Simulation summary

Ga₄Zn₃PdBa₂ in P4̄m2, #115; r²SCAN+SOC; N(E) within ~0.4 eV of E_F: 0.451 states/eV per atom
ScPtIn2 in Cmcm, (001) surface, 11.4 Å film; DFT (r2SCAN); avg. NN distance r_NN: 2.778 angstrom; height difference between the highest and lowest nuclei in the film: 10.55 angstrom; shortest interatomic distance d_min: 2.715 angstrom
AlGaMgSe₂Te₂ in C2, #5; PET-MAD-S 1.6 (machine-learned potential); formation energy: -0.8 eV per atom
ZnIn4P4S in R3m; SCAN+rVV10 (remark: doubtful: it includes the strain energy of another functional's geometry); formation energy: -0.4 eV per atom
Mg2Pd3Sb, (11-20) film, about 9 Å thick (on the ordered crystal's own axes), with Li for the outermost Mg; DFT (r2SCAN); N(E) within ~0.2 eV of E_F: 0.367 states/eV per atom
Al₅Mo in R3̄c, #167, Zn incorporated on the Mo sublattice (Zn_Mo), sublattice concentration 1/8; DFT-LDA; N(E) within ~0.4 eV of E_F: 0.326 states/eV per atom
Cs₂Te₃ in Immm, #71; DFT-LDA; hole conductivity effective mass (directional harmonic mean): 1.243 mₑ
Sn₂Al₃RhY₃ in P6̄2m, #189; SevenNet-0 (machine-learned potential); formation energy: -0.8 eV per atom
AsNbO₄ in Pc, #7, P incorporated on the O sublattice (P_O) (site 3 of 4), sublattice concentration 1/16; DFT (PBEsol); M_tot per cell: 1 Bohr magnetons; maximum atom-resolved spin moment: 0.442 Bohr magnetons
Au₂Ca in Imma, #74, neutral Au vacancy (V_Au), 24-atom supercell, Ca-rich conditions; DFT (PBEsol); formation enthalpy: -0.1 eV
SnAgFrCl₄F₂ in C2, #5; hybrid DFT (HSE06); mean nearest-neighbor distance d_NN(Cl): 2.448 angstrom
Ir₂WTi₃, (110) thin film, approximately 9 Å thick, {110} in cubic notation, with nickel replacing the outermost iridium; DFT (r2SCAN); theoretical E_g: 0.0 eV